Computed values

formula & system & method & remark & result \\
\hline
dissociation step *SiHOH → *OH + *SiH on the (0001) facet of Ru & - & optB88-vdW//rev-vdW-DF2 & not checked against measurements; a bond is so stretched that an adsorbate may be little more than its pieces & reaction energy with each species adsorbed separately 0.82 eV \\
PtCl(CO)* → PtCl* + CO* over the Si-terminated (011) facet of PtSi (b < a < c) & - & RPBE//rev-vdW-DF2 & this method puts whole depositions too far uphill & reaction energy with each species adsorbed separately 0.95 eV \\
Ta(CH₃O)₂(NH)_ads → Ta(CH₃OH)(CH₃O)N_ads on TaN(101̄1) (ε phase, N surface termination) & - & RPBE//rev-vdW-DF2 & this method puts whole depositions too far uphill & reaction energy with each species adsorbed separately 1.47 eV \\
bare Mo(110) & reaction Mo(NtBu)2(NMe2)2 → Mo(NtBu)(NMe2)2* + NtBu* (Mo(NtBu)2(NMe2)2 = bis(tert-butylimido)bis(dimethylamido)molybdenum) at a full inhibitor layer of acetic acid (bound by AcOH → C2H3O* + O* + ½ H2; 3.9 per nm²), less one molecule per cell,, 1.54 nm² cell & optB88-vdW//r2SCAN+rVV10 & not checked against measurements; the inhibitors move aside, over an unknown barrier & ΔE_r for forming the adsorbed products from the non-interacting reactants -1.47 eV \\
the reaction Rh(CH2CHCH2)* → Rh* + CH2CHCH2* on Si-terminated MnP-type RhSi(011) (axes b < a < c) & - & rev-vdW-DF2 & this method puts whole depositions too far uphill & reaction energy with each species adsorbed separately 0.77 eV \\
surface decomposition of SiH₂OH* to SiHOH* + H* on the Si termination of tetragonal-phase MoSi₂(112) & - & RPBE//rev-vdW-DF2 & not checked against measurements & reaction energy with each species adsorbed separately -0.37 eV \\
Al–F scission in adsorbed Al(N(CH₃)₂)2F yielding surface-bound Al(N(CH₃)₂)2 and F fragments on Al/Rh-terminated RhAl(110) & - & RPBE//rev-vdW-DF2 & this method puts whole depositions too far uphill & reaction energy with each species adsorbed separately 0.73 eV \\
amorphous WO3 with 4.1 OH per nm² (a model of tungsten's native oxide), carrying the product of O-H* + Ru(EtCp)2 → O-Ru(EtCp)* + EtCpH & reaction Ru(EtCp)* + H2 → RuH* + EtCpH, lateral cell area: 1.46 nm² & optB88-vdW//r2SCAN+rVV10 & not checked against measurements; a structure isn't fully relaxed; one patch of a glass that a learned potential made; the reference surface relaxed to a lower form & ΔE_r for forming the adsorbed products from the non-interacting reactants 1.27 eV; energy cost of desorbing the volatile by-product 1.50 eV \\
reaction Hacac* → acac* + H* on Ru/Si-terminated CsCl-type RuSi(110) & Hacac: acetylacetone (enol), acac: acetylacetonate & r2SCAN+rVV10//rev-vdW-DF2 & not checked against measurements & reaction energy with each species adsorbed separately -0.20 eV \\
bare TiN(100) surface & reaction Mo(NtBu)2(NMe2)2 → Mo(NtBu)2(NMe2)* + NMe2* (Mo(NtBu)2(NMe2)2 = bis(tert-butylimido)bis(dimethylamido)molybdenum) at a full inhibitor layer of 3-hexyne (bound by hexyne → C6H9* + ½ H2; 2.8 per nm²), less one molecule per cell,, lateral cell area: 1.78 nm² & rev-vdW-DF2//r2SCAN+rVV10 & not checked against measurements; a product has no bond to the surface, and might desorb & ΔE_r for forming the adsorbed products from the non-interacting reactants 0.01 eV \\
dissociation of adsorbed Al(N(CH₃)₂)2Br into adsorbed Al(N(CH₃)₂)2 and Br on Al-terminated Al₃Ti(110) & - & r2SCAN+rVV10//rev-vdW-DF2 & this method puts whole depositions too far uphill & reaction energy with each species adsorbed separately 0.29 eV \\
fluorinated α-Al₂O₃(0001) with 15.3×10¹⁴ F/cm² & ligand transfer F* + SiCl2(CH3)2 → Cl* + SiFCl(CH3)2, which hands Cl to a top Al atom (originally bonded to 3 O and 3 F), lateral cell area of 1.37 nm² & HSE06-D3(BJ)//r2SCAN+rVV10 & not checked against measurements; a surface atom is also pulled from its site; the product has a lower form & net reaction energy including product desorption, relative to the separated reactants 2.75 eV; energy of the desorbed gaseous product relative to its adsorbed state 1.31 eV \\